isolated Cu adatom on Cu(100) with 0.25 ML of Ge substituted into the surface layer | r2SCAN+rVV10 (remark: the added element's arrangement is assumed) | energy change on exchange with a top-layer atom: -0.332 eV